SevenNet-l3i5 (machine-learned potential) gives orthorhombic Li3InS2 (Cmme, no. 67) a lowest optical phonon at the zone centre (negative if imaginary) of -68.21 cm⁻¹. SCAN gives monoclinic LiPSe2 (Cc, no. 9) a theoretical band gap of 1.06 eV. r²SCAN gives RuNb3O8 (Immm) a density of 6.095 g/cm³, a mean distance to the nearest neighbour of 2.007 Å, a lattice constant a of 5.890 Å, a lattice constant b of 6.849 Å and a lattice constant c of 6.858 Å. PBEsol gives monoclinic In2Sc2YN5 (Cm, no. 8) (ε_biax = -1% in the (001) plane) a hole mass (harmonic mean over directions) of 0.479 m_e, an energy relative to the unstrained cell of 3.040 meV/atom and a mean in-plane stress, positive in tension of -3.811 GPa. LDA predicts that trigonal W2SeTe3 (P3m1, no. 156) (under uniaxial strain of -3% in the [1-100] direction) has a theoretical band gap of 0.72 eV. revPBE+D3(BJ) gives a two-dimensional structure of BiSb5Se3Te6 (uniaxial strain of +1.5% parallel to the shortest primitive vector) (remark: doubtful) a hole mass (harmonic mean over directions) of 0.417 m_e. PBEsol predicts that rhombohedral AlB3N2P2 (R3m, no. 160) has a hole mass (harmonic mean over directions) of 0.400 m_e. LDA gives trigonal Sn2Ge5Si (P3m1, no. 156) a volume of 25.2 Å³/atom. SCAN predicts that Al3InN4 (I4/mmm) (on the lattice of Sc3InN4) has a hole mass (harmonic mean over directions) of 0.492 m_e. PBEsol predicts that rock-salt EuS has a mean Fermi velocity of 1.494 10⁵ m/s and a largest spin moment on one atom of 6.748 μB. rev-vdW-DF2 gives tetragonal TiZnCu2S4 (I-42m, no. 121) a mean electron effective mass of 1.12 m_e. PBE+U gives tetragonal Ni6CoO8 (I4/mmm, no. 139) a volume of 9.7 Å³/atom. MACE-MPA-0 (machine-learned potential) predicts that monoclinic SnIn3 (Cm, no. 8) (remark: doubtful: it relaxed to a cell whose proportions differ from the given one's by over 8%; without LO-TO splitting) has a highest zone-center phonon frequency of 132 cm-1. r²SCAN predicts that monoclinic Ni7PdGe4Si4 (Pm, no. 6) (under uniaxial strain of -0.8% in the [001] direction) has a volume of 12.9 Å³/atom. PBEsol predicts that monoclinic Al7GaN8 (Cm, no. 8) has a mean electron effective mass of 0.29 m_e. PBE gives ZrPtAs2Cl2 (P2/m) (at 3 GPa) a density of states within about 0.2 eV of the Fermi level of 0.388 states/eV per atom.